DFT results

formula; system; theory; remark; electron affinity [eV]
ScSbSe2Te; nanosheet; MS2; doubtful; 4.1
Ge2SSe; nanosheet, biaxial strain ε_∥ = +2.4%; LDA; -; 3.6
InS; sheet, -0.75% uniaxial strain in its plane, at right angles to a shortest lattice vector; GGA-PBE; -; 4.6
PtS2; sheet, +2% biaxial strain in its plane; HSE; -; 4.4
GeSb2Te4; sheet; HSEsol; doubtful; 4.7
CrPCl; nanosheet, uniaxial ΔL/L_0 = +3% along the in-plane direction orthogonal to a shortest lattice vector; GGA-PBE; doubtful; 5.5
Ga3TeS2; nanosheet; GGA-PBEsol; -; 4.1
MoS2; sheet; BLYP; -; 4.3